Q: What does PBE0-D3(BJ) give for the gas-phase reaction PdI → Pd + I?
A: The reactant Pd-I distance to the leaving group is 2.519 angstrom, the cumulative Wiberg-Mayer bond order of the leaving ligand to the remaining fragment is 0.88, the compliance-based force constant of the bond that breaks is 156 N/m, the Bader fragment charge of the leaving ligand before dissociation is -0.32 e and the vertical electronic dissociation energy (unrelaxed fragments) is 229 kJ mol⁻¹.